Computed values

r2SCAN+rVV10 gives Sc$_{2}$MoOs$_{3}$ (P$\bar{3}$m1) an enthalpy of formation of -0.3 eV atom⁻¹.
r2SCAN+D4 predicts that Cd$_{2}$Te$_{3}$I$_{4}$ (P$\bar{3}$m1) has an enthalpy of formation of -0.4 eV atom⁻¹.
r²SCAN gives Al2H (P42/mnm) an enthalpy of formation of 0.3 eV atom⁻¹.
r²SCAN predicts that NdCrS$_{3}$ (P2$_{1}$/c) has an enthalpy of formation of -1.6 eV atom⁻¹.
HSE predicts that CaZn$_{2}$Ti$_{2}$Nb$_{2}$O$_{12}$ (R$\bar{3}$) has an enthalpy of formation of -2.7 eV atom⁻¹.
r²SCAN gives MnCoGe (Pnma) an enthalpy of formation of -0.2 eV atom⁻¹.
r2SCAN+rVV10 gives scandium pyrosilicate (P$\bar{1}$) an enthalpy of formation of -3.4 eV atom⁻¹.
r²SCAN predicts that magnesium methanide (P4$_{2}$/mnm) has an enthalpy of formation of 0.2 eV atom⁻¹.
r2SCANh gives Li$_{5}$Nb$_{5}$WO$_{18}$ (P3) an enthalpy of formation of -2.7 eV atom⁻¹.
r2SCAN+rVV10 predicts that Ba3MgTe2S3 (P-62m) has an enthalpy of formation of -1.9 eV atom⁻¹.
HSE predicts that GeOCl$_{2}$ (Pna2$_{1}$) has an enthalpy of formation of -1.3 eV atom⁻¹.
r²SCAN predicts that AcHO (Pnma) has an enthalpy of formation of -2.4 eV atom⁻¹.
PBE0 gives Ca$_{2}$SiO$_{3}$(CN$_{2}$) (P$\bar{6}$2m) an enthalpy of formation of -2.1 eV atom⁻¹.
r²SCAN gives NaLaSn$_{2}$(P$_{2}$Se$_{6}$)(P$_{2}$S$_{6}$) (P1) an enthalpy of formation of -0.7 eV atom⁻¹.
r2SCANh predicts that SrGa2O4 (P21/m) has an enthalpy of formation of -2.4 eV atom⁻¹.
r²SCAN predicts that Sr$_{2}$HfO$_{4}$ (Pbam) has an enthalpy of formation of -3.4 eV atom⁻¹.
HSE predicts that ZnBe$_{3}$Se$_{4}$ (Pmm2) has an enthalpy of formation of -0.9 eV atom⁻¹.
r2SCAN+rVV10 predicts that KBa$_{2}$HfTe$_{5}$ (Cmcm) has an enthalpy of formation of -1.5 eV atom⁻¹.
r²SCAN gives LiBa$_{3}$Nb$_{2}$O$_{5}$(BO$_{3}$)$_{2}$F (Amm2) an enthalpy of formation of -3.1 eV atom⁻¹.
r2SCAN+D4 predicts that selenium(II) chloride (P2$_{1}$2$_{1}$2$_{1}$) has an enthalpy of formation of -0.3 eV atom⁻¹.
r2SCAN+rVV10 predicts that LiMg$_{7}$HgAu$_{3}$Al$_{4}$O$_{16}$ (P2/m) (non-spin-polarized) has an enthalpy of formation of -2.5 eV atom⁻¹.
r2SCAN+rVV10 gives LiAuGa$_{2}$Te$_{4}$ (I$\bar{4}$2m) an enthalpy of formation of -0.4 eV atom⁻¹.
r²SCAN predicts that InGeTe$_{2}$ (P4/mmm) has an enthalpy of formation of -0.2 eV atom⁻¹.
GGA-PBEsol gives Y$_{2}$ScCS$_{2}$ (P6$_{3}$/mmc) an enthalpy of formation of -1.6 eV atom⁻¹.
r2SCAN+rVV10 gives Mo5Si3Te3Se7S6 (Pm) an enthalpy of formation of -0.6 eV atom⁻¹.
r²SCAN predicts that RbBa$_{3}$Ca$_{12}$Nb$_{16}$O$_{48}$ (Pmmm) has an enthalpy of formation of -3.0 eV atom⁻¹.
r2SCAN+rVV10 gives Cu2In2Te3I2 (C2) an enthalpy of formation of -0.3 eV atom⁻¹.
GGA-PBEsol gives Ta$_{2}$IrAl$_{3}$ (P6$_{3}$/mmc) an enthalpy of formation of -0.6 eV atom⁻¹.
r2SCAN0 predicts that Rb$_{3}$ReO$_{5}$ (P2$_{1}$/c) has an enthalpy of formation of -1.9 eV atom⁻¹.
r²SCAN gives Ba$_{4}$ScCrMo$_{2}$O$_{12}$ (R$\bar{3}$m) an enthalpy of formation of -2.9 eV atom⁻¹.
HSE gives La3BiThO4Te (P4mm) an enthalpy of formation of -3.0 eV atom⁻¹.
When P (red) is measured, the formation enthalpy is -18 kJ/mol (relative to white P). r²SCAN gives elemental phosphorus (I2$_{1}$3) an enthalpy of formation of 0.1 eV atom⁻¹.